First-principles data

At the r²SCAN on r²SCAN+rVV10 geometries level, a surface Hf atom (bonded to 6 O, and to O of the adsorbate; 1.8 Å below the adsorbate-free surface's top heavy atom; one of 2 alike) beside the adsorbed product of the step O-H* + SiPh(OMe)3 → O-SiPh(OMe)2* + MeOH on hydroxylated monoclinic HfO2(-111), with 2.3 terminal OH and 2.3 bridging OH per nm² (coverage 0.76 per nm²) (remark: the product may have lower forms) shows a Q_Bader of Hf (ground state) of 2.66 e and a final-state Bader charge of Hf, including the core-hole charge of 2.81 e.